Calculated properties

Calculations on Sr₅As₂P₆ (space group #12) with r2SCAN + spin-orbit coupling yield a valence-band spin-splitting energy of 0.00 meV, an α (VB spin splitting) of 0.00 eV Å, a CB spin splitting of 0.00 meV and a spin-splitting coefficient α for conduction electrons of 0.00 eV Å.
With r2SCAN + spin-orbit coupling, we obtain for C₁₃H₁₃AgN₄O₄S (space group #2) a valence-band spin-splitting energy of 0.00 meV, an α (VB spin splitting) of 0.00 eV Å, a CB spin splitting of 0.00 meV and a spin-splitting coefficient α for conduction electrons of 0.00 eV Å.
Calculations on KAcSiS4 (space group P21/m) with r2SCAN + spin-orbit coupling yield a valence-band spin-splitting energy of 0.00 meV, an α (VB spin splitting) of 0.00 eV Å, a CB spin splitting of 0.00 meV and a spin-splitting coefficient α for conduction electrons of 0.00 eV Å.
With r2SCAN + spin-orbit coupling, we obtain for AgPtSbS3 (space group P212121) a valence-band spin-splitting energy of 41 meV and a CB spin splitting of 6 meV.
Calculations on the calcium lead zinc fluoride CaPbZn₂F₈ (space group #82) with r2SCAN + spin-orbit coupling yield a valence-band spin-splitting energy of 0.00 meV and a CB spin splitting of 110 meV.
With r2SCAN + spin-orbit coupling, we obtain for Ba₂I₃Br (space group #12) a valence-band spin-splitting energy of 0.00 meV, an α (VB spin splitting) of 0.00 eV Å, a CB spin splitting of 0.00 meV and a spin-splitting coefficient α for conduction electrons of 0.00 eV Å.
With r2SCAN + spin-orbit coupling, we obtain for the rubidium ytterbium bromide Rb₂YbBr₄ (space group #139) a valence-band spin-splitting energy of 0.00 meV, an α (VB spin splitting) of 0.00 eV Å, a CB spin splitting of 0.00 meV and a spin-splitting coefficient α for conduction electrons of 0.00 eV Å.
With r2SCAN + spin-orbit coupling, we obtain for Ca2(CO3)F2 (space group Pbcn) a valence-band spin-splitting energy of 0.00 meV, an α (VB spin splitting) of 0.00 eV Å, a CB spin splitting of 0.00 meV and a spin-splitting coefficient α for conduction electrons of 0.00 eV Å.
With r2SCAN + spin-orbit coupling, we obtain for C₁₁H₉ClN₄OS₂ (space group #2) a valence-band spin-splitting energy of 0.00 meV, an α (VB spin splitting) of 0.00 eV Å, a CB spin splitting of 0.00 meV and a spin-splitting coefficient α for conduction electrons of 0.00 eV Å.
Calculations on C₁₃H₁₉NO₂ (space group #9) with r2SCAN + spin-orbit coupling yield a valence-band spin-splitting energy of 0.00 meV and a CB spin splitting of 0.00 meV.
Calculations on Y2Ag3BiSe6 (space group C2/m) with r2SCAN + spin-orbit coupling yield a valence-band spin-splitting energy of 0.00 meV, an α (VB spin splitting) of 0.00 eV Å, a CB spin splitting of 0.00 meV and a spin-splitting coefficient α for conduction electrons of 0.00 eV Å.
Calculations on the calcium scandium gallium sulfide Ca₂ScGaS₅ (space group #36) with r2SCAN + spin-orbit coupling yield a valence-band spin-splitting energy of 0.00 meV, an α (VB spin splitting) of 0.06 eV Å and a CB spin splitting of 0.00 meV.
With r2SCAN + spin-orbit coupling, we obtain for Ba2CdB6O12 (space group R-3) a valence-band spin-splitting energy of 0.00 meV, an α (VB spin splitting) of 0.00 eV Å, a CB spin splitting of 0.00 meV and a spin-splitting coefficient α for conduction electrons of 0.00 eV Å.
Calculations on the lanthanum platinum oxide La₂PtO₄ (space group #64) with r2SCAN + spin-orbit coupling yield a valence-band spin-splitting energy of 0.00 meV, an α (VB spin splitting) of 0.00 eV Å, a CB spin splitting of 0.00 meV and a spin-splitting coefficient α for conduction electrons of 0.00 eV Å.
Calculations on C11H7BF9N3 (space group P21) with r2SCAN + spin-orbit coupling yield a valence-band spin-splitting energy of 0.00 meV and a CB spin splitting of 0.00 meV.
Calculations on K2CaZn2O4 (space group C2/m) with r2SCAN + spin-orbit coupling yield a valence-band spin-splitting energy of 0.00 meV, an α (VB spin splitting) of 0.00 eV Å, a CB spin splitting of 0.00 meV and a spin-splitting coefficient α for conduction electrons of 0.00 eV Å.
Calculations on SnB₄S₇ (space group #31) with r2SCAN + spin-orbit coupling yield a valence-band spin-splitting energy of 1 meV, an α (VB spin splitting) of 0.09 eV Å and a CB spin splitting of 0.00 meV.
Calculations on Al₂GeS₄ (space group #12) with r2SCAN + spin-orbit coupling yield a valence-band spin-splitting energy of 0.00 meV, an α (VB spin splitting) of 0.00 eV Å, a CB spin splitting of 0.00 meV and a spin-splitting coefficient α for conduction electrons of 0.00 eV Å.
With r2SCAN + spin-orbit coupling, we obtain for Sr₃P₂F (space group #15) a valence-band spin-splitting energy of 0.00 meV, an α (VB spin splitting) of 0.00 eV Å, a CB spin splitting of 0.00 meV and a spin-splitting coefficient α for conduction electrons of 0.00 eV Å.
Calculations on KCuAu2S2 (space group C2/m) with r2SCAN + spin-orbit coupling yield a valence-band spin-splitting energy of 0.00 meV, an α (VB spin splitting) of 0.00 eV Å, a CB spin splitting of 0.00 meV and a spin-splitting coefficient α for conduction electrons of 0.00 eV Å.
Calculations on CsGeF₅ (space group #74) with r2SCAN + spin-orbit coupling yield a valence-band spin-splitting energy of 0.00 meV, an α (VB spin splitting) of 0.00 eV Å, a CB spin splitting of 0.00 meV and a spin-splitting coefficient α for conduction electrons of 0.00 eV Å.
Calculations on the barium scandium titanium oxide Ba₆Sc₂Ti₄O₁₇ (space group #194) with r2SCAN + spin-orbit coupling yield a valence-band spin-splitting energy of 0.00 meV, an α (VB spin splitting) of 0.00 eV Å, a CB spin splitting of 0.00 meV and a spin-splitting coefficient α for conduction electrons of 0.00 eV Å.
With r2SCAN + spin-orbit coupling, we obtain for Rb2NaInP2 (space group Ibam) a valence-band spin-splitting energy of 0.00 meV, an α (VB spin splitting) of 0.00 eV Å, a CB spin splitting of 0.00 meV and a spin-splitting coefficient α for conduction electrons of 0.00 eV Å.
With r2SCAN + spin-orbit coupling, we obtain for the potassium sodium copper hydride KNa₂CuH₄ (space group #82) a valence-band spin-splitting energy of 2 meV and a CB spin splitting of 0.00 meV.